Computed values

* amorphous SiO2, reaction Si-O + H2 → Si-H + H-O of one molecule with one Si-O bond, at one 1.62 Å bond picked as typical, with the attacked Si bonded to 4 O, and the leaving O to 2 Si at an angle of 139° to the bond: PBE0-D3(BJ) on r2SCAN+rVV10 geometries (remark: not checked against measurements; a learned potential made the glass) initial-state energy (molecule next to the bond) referenced to the free gas and the bare glass -0.06 eV
* gaseous VH2, name: vanadium dihydride: binary-encounter-Bethe (BEB) theory on Hartree-Fock orbitals with an ωB97M-V threshold (remark: not checked against measurements; its ionization threshold is unsure; Hartree-Fock's electronic state may differ from DFT's) 70 eV total electron ionisation (EI) cross-section 5.66 Å², 100 eV total electron ionisation (EI) cross-section 5.30 Å², 200 eV total electron ionisation (EI) cross-section 4.11 Å², 500 eV total electron ionisation (EI) cross-section 2.43 Å², 1000 eV total electron ionisation (EI) cross-section 1.48 Å²
* Mo_5/RuO2(110) (clean surface), lowest-energy geometry found, no chemical reaction with the support: GGA-PBEsol (remark: the same calculation in r2SCAN+rVV10 missed its lab check; a much lower form may have been missed; a larger cell may hold a lower, longer shape; rests on an intact structure that is metastable against reacting with the surface; the slab's magnetism may be an artefact) ΔE of fission into supported clusters of size 3 and 2 1.64 eV
* Zn substituting for Al at the (101)[010] symmetric tilt grain boundary in θ-CuAl2, solute coverage of 1.08 nm⁻²: PBEsol + Landauer transport (remark: the same calculation in r2SCAN missed its lab check on pure metals' clean boundaries; a lower structure of the clean boundary exists; may not be converged) RA_doped − RA_clean -0.018 fΩ m², RA 0.620 fΩ m², mean electron reflection probability 38.5 %, Landauer G/A 0.6217 ×10¹⁵ S/m²
* BF3 adsorbed on TiN(111) terminated by a complete O layer on the sites of the next N layer, intact molecule, surface coverage 1.08 nm^-2: r2SCAN+rVV10 (remark: an idealized termination) minimum nonbonded B(ads)···O(surf) distance 2.38 Å, largest B-F bond length change upon adsorption 0.006 Å
* scission of the Si-N bond of Si(OH)3-NHSiF3 (a Si3N4 model cluster) by HF2⁻ in aqueous solution, 1 M etchant, 3 more waters treated explicitly, associative channel: ωB97M-V/SMD//B3LYP-D4 (remark: this method missed its lab check) electronic energy of the pre-reaction complex with respect to the separated reactants -64.0 kJ/mol, electronic energy of TS1 (Si–F bond formation and H transfer) relative to the separated reactants 8.3 kJ/mol, electronic energy change from the separated reactants to the first intermediate (adduct) -65.9 kJ/mol, E_el(TS2, 2 H transfers) − E_el(separated reactants) -54.3 kJ/mol, ΔE_elec of INT2 (adduct) vs. separated reactants -66.3 kJ/mol, E(TS3) − E(separated reactants) for the step with 2 H transfers -24.5 kJ/mol
* the reaction SiFI* → SiF* + I* on Si-terminated hexagonal MoSi2(10-11): harmonic transition-state theory on optB88-vdW//rev-vdW-DF2 (remark: the same calculation in rev-vdW-DF2 missed its lab check on barriers; the surface itself rearranges) log10 of the forward rate constant in s⁻¹ at 200 °C 8.5, log10 of the forward rate constant in s⁻¹ at 300 °C 9.3, log10 of the forward rate constant in s⁻¹ at 400 °C 9.8, common logarithm of the rate constant of the back reaction in s⁻¹ per site, at 300 °C and unit coverages 5.7
* otherwise H-covered Si(001)-2×1 with rebonded SB steps, reaction PH3(g) → PH2* + H* (dissociative adsorption; PH2 goes to the Si atom and H to the Ge atom) at two neighbouring rebonded atoms at a step's foot (bare Si and bare Ge), 4.73 nm² cell: HSE06-D3(BJ)//r2SCAN+rVV10 (remark: r2SCAN+rVV10 missed its lab check on barriers) activation barrier from the adsorbed state 0.21 eV, E_TS relative to separated reactants -1.10 eV, E_a,rev 1.27 eV
* amorphous ternary oxide containing indium and gallium in a mole ratio of 1 to 1, O atom (bonded to 1 In and 2 Ga; 3.39 Å from the defect) at interstitial H (charge +1; as a hydroxyl; nearest metals Ga at 2.4 Å, In at 2.7 Å, In at 2.8 Å, Ga at 3.1 Å and Ga at 3.3 Å): r²SCAN (remark: such values missed their lab check; a learned potential made the glass) C_Q(¹⁷O) 6.55 MHz, quadrupolar asymmetry 0.20
* HfO2 (amorphous), one Ar atom, lowest-energy interstitial site of one cell, centre 0.94 Å from the nearest pristine host atom, shortest contact with the host Ar···O 2.66 Å, static configuration: r2SCAN+rVV10 (remark: a learned potential made the glass; bonds of the glass change) Bader charge on Ar -0.02 e, displacement of the most displaced atom of the amorphous host 2.74 Å, host strain energy 1.73 eV, residual deformation energy of the host after guest removal 0.52 eV
* RP Sr2TiO4, biaxially strained (001) film, ε = -2%, space group I4/mmm: GGA-PBEsol (remark: not checked against measurements) lowest optical phonon frequency ω(Γ) for the 28-atom cell with no LO-TO correction 52 cm⁻¹, highest long-wavelength optical phonon frequency (28-atom cell, no longitudinal-transverse splitting) 880 cm⁻¹
* substitutional N on the O site plus added H near the a-SiO2/a-InGaZnO4 heterointerface (interface model 2), 1.5 angstroms inside the InGaZnO4 (amorphous) from interface 1: HSE (remark: one site in one model; an unsure charge correction; the passivant doesn't stay bonded at the defect; a nearby site is lower; a lower state of another sort isn't counted; includes a wider rearrangement of the stack; its depth differs with its charge; not checked against measurements) binding energy of H relative to interstitial H at 5.0 Å into the amorphous InGaZnO4, positive for bound, E_F at the a-InGaZnO4 VBM 1.20 eV
* amorphous In-Ga-Zn oxide (In:Ga:Zn = 2:1:1), O atom (bonded to 4 In at 2.15 to 2.47 Å), defect-free, quenched sample 7: LAK on r2SCAN geometries (remark: such values missed their lab check; a learned potential made the glass) C_Q(¹⁷O) -1.39 MHz
* Ti6O in No. 163: RPBE//rev-vdW-DF2 (remark: not checked against measurements) formation free energy at 200 °C including harmonic vibrational contributions, with solid Ti and O2 gas at 1 bar as reference states -0.675 eV per atom, formation free energy at 300 °C including harmonic vibrational contributions, with solid Ti and O2 gas at 1 bar as reference states -0.658 eV per atom, formation free energy at 400 °C including harmonic vibrational contributions, with solid Ti and O2 gas at 1 bar as reference states -0.642 eV per atom
* (Zn, Sn)-codoped w-GaN with Zn on 8.33% and Sn on 8.33% of cation sites, 0 GPa, Ga40Zn4Sn4N48 quasirandom supercell, single configuration, one polar domain: r2SCAN+rVV10 (remark: this method missed its lab check) piezo coefficient d33 3.5 pm/V, piezo coefficient d31 -1.7 pm/V, piezo coefficient d15 -3.8 pm/V, clamped-film piezoelectric coefficient d33,f along c 2.53 pm/V
* S diffusion along the Σ3 (111)[1-10] symmetric tilt grain boundary in fcc Cu: RPBE (remark: the same calculation in r2SCAN missed its lab check) ΔE_seg (reference: most stable solute site in bulk Cu, negative = segregation favored) -0.01 eV
* gaseous RuCl(CO)4⁻, anion of: tetracarbonylchlororuthenium: ωB97M-V//ωB97X-D3(BJ) spin degeneracy of the electronic ground state 1
* wurtzite-type Al0.75Sc0.25N with boron substituted on 8.33% of the cation sites, (0001) epitaxial film, -3% biaxial strain, alloy modeled by one Al32Sc12B4N48 SQS: r2SCAN+rVV10 (remark: this method missed its lab check) ε_∞,⊥ 4.90, optical dielectric constant along the c-axis 5.09
* (Zn, Hf)-codoped w-AlN with Zn on 16.7% and Hf on 16.7% of cation sites, 0 GPa, Al32Zn8Hf8N48 quasirandom supercell, single configuration, one polar domain: LDA (remark: the same calculation in r2SCAN+rVV10 missed its lab check) piezo coefficient d33 15.0 pm/V, piezo coefficient d31 -5.7 pm/V, piezo coefficient d15 -3.7 pm/V, clamped-film piezoelectric coefficient d33,f along c 9.07 pm/V
* amorphous Si3N4 with 4.3 F and 4.3 NH per nm², reaction F* + RuO4 → RuO4F* (bound by one of its O in the place of that F), 1.16 nm² cell, gas at 10 Pa: transition-state theory on rev-vdW-DF2//r2SCAN+rVV10 (remark: this method missed its lab check on sticking probabilities; a higher saddle may lie on the way; its edge-sharing tetrahedra may be unusually reactive; one patch of a glass that a learned potential made; the slab has a lower form; with estimated vibrations) common logarithm of the forward reaction rate coefficient (per second, from the adsorbed state) at 250 °C -2.8
* the fourth transition state in the aqueous cleavage of the Si-O bond of SiF2-O in the ring SiF2O(SiH2O)3 (a cluster model of SiO2) by HF, 3 further explicit waters, etchant at 1 mol/L, associative path; at this point: Si-O breaks: B3LYP-D4/C-PCM distance between the central Si and the leaving O 3.087 Å, imag. freq. (abs. value) 53 cm⁻¹
* diamond cubic Si in No. 227, pair made of interstitial Si and a substitutional B dopant, charge 0, spin 1/2, about Cs symmetry, nucleus: B with 4 Si at 1.98 to 2.14 Å, part of the defect and with the most spin: DD-PBE0 on HSE06 geometries (remark: this charge is never the stable one) isotropic hyperfine parameter a for ¹¹B 29.6 MHz, A_dip(¹¹B) (A∥ = A_iso + 2A_dip) 19.2 MHz, nuclear quadrupole coupling constant of ¹¹B -1.23 MHz, net spin within the atom's Voronoi cell 0.321 electrons
* face-centered cubic Co, substitutional Ta dopant: GGA-PBEsol solute local moment -0.3 Bohr magnetons, defect-induced magnetic moment change ΔM -5.8 Bohr magnetons
* CH2NC on Ni-terminated δ-Ni2Si(100), axes b < a < c: rev-vdW-DF2 net adsorbate charge (Bader partitioning of the electron density) -0.34 e, work function change upon adsorption at one adsorbate per 1.05 nm² -0.05 eV, highest harmonic vibrational frequency of the adsorbate 3019 cm⁻¹
* a-Al2O3 with a surface OH coverage of 7.2 per nm², reaction [C6H6N]* + MoCl5 → Cl* + [C6H6N]MoCl4 at a full inhibitor layer of aniline (bound by aniline + OH* → C6H6N* + H2O; 4.5 per nm²), less one molecule per cell,, 1.11 nm² periodic slab model: rev-vdW-DF2//r2SCAN+rVV10 (remark: not checked against measurements; one patch of a glass that a learned potential made; the slab has a lower form) ΔE, separated reactants → separated products -0.58 eV
* Mo(110) slab, initially bare, with N surface coverage of 4.8 atoms per square nanometre, removal of one surface atom as Mo(g), in-plane supercell area: 0.84 nm2: r2SCAN+rVV10 (remark: not checked against measurements; an upper bound) minimum removal energy over the sites sampled, any ligands coming from the surface 6.58 eV
* substitutional nitrogen (N_O) near the interface in an amorphous Al2O3-on-InGaZnO4 stack, both layers amorphous, 2.7 angstroms inside the InGaZnO4 (amorphous) from interface 2: TASK (remark: one site in one model; a metastable level in HSE06; includes a wider rearrangement of the stack; the same calculation in HSE06 missed its lab check) E(+2/+1) − E_V, with E_V of amorphous InGaZnO4 1.33 eV, E(+1/0) − E_V, with E_V of amorphous InGaZnO4 1.13 eV
* clean Ru(0001), reaction BuSH → SBu* + H* (by S-H scission; BuSH = butanethiol), 1.01 nm² periodic slab model: rev-vdW-DF2//r2SCAN+rVV10 (remark: r2SCAN+rVV10 missed its lab check on barriers) E_a from the adsorbed state 0.13 eV, E_TS relative to the separated reactants -1.64 eV
* gaseous MnMe, name: methylmanganese: ωB97M-V without VV10//ωB97X-D3(BJ) (remark: not checked against measurements; a ground state's spin is unsure) mean static electronic polarisability 10.8 Å3
* gaseous NbBr5, name: niobium pentabromide: binary-encounter-Bethe (BEB) theory on Hartree-Fock orbitals with an ωB97M-V threshold (remark: not checked against measurements; Hartree-Fock's electronic state may differ from DFT's) electron collisional ionisation rate coefficient in a Maxwellian plasma with kT_e = 2 eV 6e-16 m³/s, electron collisional ionisation rate coefficient in a Maxwellian plasma with kT_e = 3 eV 5.3e-15 m³/s, electron collisional ionisation rate coefficient in a Maxwellian plasma with kT_e = 5 eV 3.5e-14 m³/s, electron collisional ionisation rate coefficient in a Maxwellian plasma with kT_e = 10 eV 1.8e-13 m³/s
* reaction HMe-amd* → Me-amd* + H* on Al/Ni-terminated NiAl(110), HMe-amd: N,N'-dimethylacetamidine, Me-amd: N,N'-dimethylacetamidinate: optB88-vdW//rev-vdW-DF2 (remark: the same calculation in rev-vdW-DF2 missed its lab check) intrinsic activation energy of the surface step, from the adsorbed reactant 0.52 eV, E_TS − E(gas-phase reactant) -0.86 eV
* ScNiGe in No. 62, r²SCAN geometry, b < a < c setting: r²SCAN Sharvin conductance per unit area through the (111) plane 0.515 ×10¹⁵ S/m²